DFT results

| formula | symmetry | case | method | remark | result |
|---|---|---|---|---|---|
| InAl5As3P3 | P3m1 | -2% biaxial strain in the (0001) plane | hybrid DFT (HSE06) | - | lowest zone-center optical phonon frequency (negative if imaginary) 39.74 cm^-1 |
| L12 Pd3Sn | Pm-3m | +3% biaxial strain in the (110) plane, other dimensions held | MACE-MPA-0 (machine-learned potential) | without LO-TO splitting | highest optical phonon frequency at Γ 165 cm^-1 |
| rhombohedral CoMnF6 | R-3 | - | DFT (r2SCAN) | not the ground state | calculated E_gap 0.82 eV |
| Al4AsSb3 | P-4m2 | +1% uniaxial strain along [100] | DFT (r2SCAN) | - | lowest zone-center optical phonon frequency (negative if imaginary) 63.64 cm^-1; lattice thermal conductivity at 300 K, averaged over x, y and z 40.23 W/m·K; κ_lat ⊥ c at 300 K 43.95 W/m·K; c-axis κ_lat at 300 K 32.81 W/m·K; orientation-averaged phonon thermal conductivity at 300 K for isotopically pure material 41.62 W/m·K |
| hexagonal InZr2N | P63/mmc | (0001) plane strained biaxially by -0.75% | DFT (PBEsol) | - | average volume per atom 16.9 A^3/atom |
| trigonal SnCd5S5Te | P3m1 | in the Pb5SnS5Te lattice | DFT (r2SCAN) | - | calculated smallest direct gap 1.280 eV |
| tetragonal PdTi2Sb3 | P-4m2 | in the Hf2PdSb3 lattice | DFT (LDA) | - | calculated E_gap 0.00 eV |
| monoclinic ordered Cd0.6Zn0.4Se0.2S0.6Te0.2 | Cm | - | Stillinger-Weber (force field) | - | average volume per atom 24.9 A^3/atom |